Computed values

low-density non-crystalline InGaZnO4 (mass density 5.53 g/cm³), Ga atom (bonded to 5 O at 1.88 to 2.29 Å), defect-free, quenched sample 4; LAK on r²SCAN geometries (remark: such values missed their lab check; a learned potential made the glass); quadrupole coupling C_Q of ⁷¹Ga: 6.7 MHz